## clean w-ZnO(10-10), ligand transfer O* + CF4 → O-CF3* + F*, which hands F to a top Zn atom (originally bonded to 3 O), 1.34 nm² cell
r²SCAN+rVV10 results
Bader charge of the reacting Zn atom at the transition state: 1.34 e
Bader charge of the reacting O atom at the transition state: -1.14 e
Bader charge of the reacting C atom at the transition state: 2.31 e
Bader charge of the reacting F atom at the transition state: -0.61 e